Computed values

| formula | space group | system | functional | remark | result |
|---|---|---|---|---|---|
| orthorhombic Sr₃Sn₅ intermetallic | Cmcm, no. 63 | r2SCAN-relaxed structure, b < a < c | DFT-PBEsol | - | ρ₀λ product along a (constant mean free path approximation) 44.0 ×10⁻¹⁶ Ω m²; (ρ₀λ)_b, constant mean free path 27.3 ×10⁻¹⁶ Ω m²; ρ₀λ product along c (constant mean free path approximation) 28.5 ×10⁻¹⁶ Ω m²; ρ×λ figure of merit (constant mean free path, from the isotropic average of the conductivity tensor) 31.7 ×10⁻¹⁶ Ω m² |
| Si–O bond-breaking reaction in the etching of SiO₂ by aqueous HF₂⁻ with NH₄⁺, modeled by the SiF₃-OSi(OH)₃ cluster | - | 3 additional explicit water molecules, 1 M preassociated etchant, associative pathway | LC-ωPBE-D3(BJ)/SMD//B3LYP-D4 | this method missed its lab check; in ωB97M-V/SMD it lies below a neighboring minimum, so is no barrier from that side | Gibbs free energy of TS3 (H transfer) relative to the separated reactants at 25 °C -27.3 kJ/mol |
| gaseous Ta(OMe)2 | - | name: dimethoxotantalum | PBE0-D3(BJ)//ωB97X-D3(BJ) | not checked against measurements; a ground state's spin is unsure | vertical IP 6.60 eV; AIE 6.39 eV; vertical electron affinity (VEA) 0.34 eV; adiabatic electron affinity (AEA) 0.42 eV; first VDE of the corresponding monoanion 0.43 eV |
| the aqueous cleavage of the Al-O bond of Al(OH)F(H2O)-OAl(OH)2(H2O) (a cluster model of Al2O3) by HF | - | 3 further explicit waters, etchant at 1 mol/L, a path on which the metal first binds the new group | ωB97M-V/SMD//B3LYP-D4 | this method missed its lab check; the metal has fewer neighbors than in many solids, so may react far more easily than its film; the metal may hold too few waters; ωB97M-V's barriers on metals are below measured ones; forms with a further bridge, which can be much lower, were left out | ΔG‡ component at 25 °C from the electronic energy in vacuum 107.9 kJ/mol; continuum solvation component of the Gibbs free energy barrier at 25 °C -32.2 kJ/mol; zero-point correction to the Gibbs free energy barrier at 25 °C -11.3 kJ/mol; thermal enthalpy contribution to ΔG‡ at 25 °C 0.4 kJ/mol; −TΔS contribution to ΔG‡ at 25 °C -2.4 kJ/mol |
| monoclinic hafnium dioxide | P2₁/c, no. 14 | complex formed by a substitutional fluorine impurity at the oxygen site and a substitutional fluorine impurity at the oxygen site (FO–FO), charge -1, spin 1/2, on the O site with 3 Hf at a mean 2.08 Å and the O site with 3 Hf at a mean 2.08 Å, about C1 symmetry, nucleus: Hf with 7 O at 2.07 to 2.24 Å, 3.34 Å from the atom with the most spin | DD-PBE0 on HSE06 geometries | - | Voronoi spin population of the atom 0.052 electrons |
| (0001) face of β-Si₃N₄ bearing 6.0 NH₂ and 6.0 NH per 100 Å² | - | reaction N-H* + SiH3(NiPr2) → N-SiH2(NiPr2)* + H2 (first ligand exchange), simulation cell of area 1.50 nm² | transition-state theory on HSE06-D3(BJ)//r2SCAN+rVV10 with a ωB97M-V cluster correction | r2SCAN+rVV10 missed its lab check on barriers; a higher saddle may lie on the way | decadic logarithm of the unimolecular rate constant (s⁻¹) for reaction of the adsorbed complex at 100 °C -7.7; decadic logarithm of the unimolecular rate constant (s⁻¹) for reaction of the adsorbed complex at 200 °C -3.5; decadic logarithm of the unimolecular rate constant (s⁻¹) for reaction of the adsorbed complex at 300 °C -0.8; decadic logarithm of the unimolecular rate constant (s⁻¹) for reaction of the adsorbed complex at 400 °C 1.1 |
| loss of one Br atom from adsorbed SiBr₂I₂ to the surface, forming SiBrI₂* and Br*, on Si-terminated NbSi₂(101̄2) | - | - | harmonic transition-state theory on RPBE//rev-vdW-DF2 | further bonds break past the saddle; the reactant is unbound in this method, so this means little | log10 of the forward rate coefficient in s⁻¹ at 200 °C 11.4; log10 of the forward rate coefficient in s⁻¹ at 300 °C 11.6; log10 of the forward rate coefficient in s⁻¹ at 400 °C 11.8 |
| a shorted capacitor of polar (Pca21) Hf0.5Zr0.5O2 (001) between Mo(110) electrodes | - | 8 cation planes thick, ordered alloy, bcc Mo strained to fit the film, abrupt single-domain model, polarization counted from cubic fluorite, polarized from bottom to top, with one O vacancy between cation planes 3 and 4 from the bottom, on a site that is threefold in the bulk, one per 79 Å², neutral cell | r2SCAN+rVV10 | not checked against measurements; the defect is spread over several sites; includes a change in the film far from the defect | uncorrected vacancy formation energy referenced to O₂ at 0 K 6.28 eV |
| CH₃CH(CH₃)CH₃ on Al-terminated θ-CuAl₂(001) | - | - | rev-vdW-DF2 | this method missed its lab check on binding energies | ΔG_ads (harmonic approximation, 200 °C, 10 Pa) 0.73 eV; ΔG_ads (harmonic approximation, 300 °C, 10 Pa) 0.94 eV; ΔG_ads (harmonic approximation, 400 °C, 10 Pa) 1.15 eV |
| hexagonal B3 Br1 La2 | P6̄m2, no. 187 | r2SCAN-relaxed structure | PBEsol + Boltzmann transport with a constant relaxation time | the same calculation in r2SCAN missed its lab check on Hall coefficients for a constant mean free path; the mean Hall coefficient's sign depends on the scattering that is assumed | 295 K ordinary Hall coeff. (low field, B along a, − for electrons, + for holes) 1.86 ×10⁻¹⁰ m³/C; normal Hall coefficient at 295 K in a weak magnetic field parallel to c (negative for n-type conduction) 25.0 ×10⁻¹⁰ m³/C; orientation-averaged normal Hall coefficient at 295 K (low field, negative for n-type conduction) 9.57 ×10⁻¹⁰ m³/C |
| interstitial hydrogen close to the interface of SiO₂ with the (001) face of silicon (model 2) | - | Δz = 0.1 Å into Si from interface 2, 2 Si bonded in the +1 state, 1 Si in the -1 state | hybrid DFT (HSE06) | one site in one model; this method missed its lab check | isotropic 29Si hyperfine splitting constant of the atom bearing the most spin density, in the 0 charge state -154.8 MHz |
| bare C54-TiSi2(001) | - | trichloro(cyclopentadienyl)hafnium adsorbed, 1.57 nm² cell | RPBE//r2SCAN+rVV10 | not checked against measurements; includes a rearrangement of the surface; the slab has a lower form | non-dissociative adsorption energy (negative if bound) -0.88 eV |
| monoclinic (P21/c) Hf0.5Zr0.5O2 with Ba on 6.25% of the cation sites and compensating vacancies on 3.12% of the O sites | - | clamped to the polar phase's (111) plane at +2% biaxial strain, in its own lowest orientation, one quasi-random Hf15Zr15Ba2O62 cell | DFT-PBEsol | not checked against measurements | min(apc, bpc, cpc) 4.969 Å; intermediate pseudocubic lattice parameter 5.162 Å; longest pseudocubic lattice parameter 5.340 Å |
| cubic elemental silver (Ag) | Fm3̄m, no. 225 | La substituting for Ag at the unstable stacking fault for 1/6[112̄] slip on (111) | PBEsol on r2SCAN geometries | not checked against measurements | E_seg at the site nearest the fault plane, negative for binding -0.173 eV |
| HfSiO4 | I41/amd | vacancy of Hf, charge +2, spin 1, about C2 symmetry, nucleus: O with 1 Si at 1.63 Å and 2 Hf at 2.12 to 2.33 Å, 2.65 Å from the atom with the most spin, mean of 2 alike | hybrid DFT (HSE06) | the state is in doubt | ¹⁷O principal hyperfine coupling constant (smallest in magnitude) -0.21 MHz; intermediate-magnitude principal value of the ¹⁷O hyperfine tensor -0.82 MHz; oxygen-17 hyperfine interaction tensor eigenvalue farthest from zero -12.8 MHz; core contribution to the ¹⁷O Fermi contact term 3.36 MHz |
| gas-phase dissociation CuCl(CNMe) → Cu(CNMe) + Cl | - | CNMe: methyl isocyanide | r2SCAN-D4//ωB97X-D3(BJ) | not checked against measurements | bond strength (BDE, 0 K) 5.30 eV |